{"compound": "Ir₂Te₅", "space_group": "Pbcn, no. 60", "method": "Meep, on r2SCAN+rVV10", "wire-grid PER at 365 nm [dB]": 43.3, "pass-axis transmittance of the wire grid at 365 nm [%]": 62}
{"compound": "LaAl4Sb5", "space_group": "P3m1", "method": "Meep, on r2SCAN with the gap of HSE06", "wire-grid PER at 365 nm [dB]": 39.4, "pass-axis transmittance of the wire grid at 365 nm [%]": 61}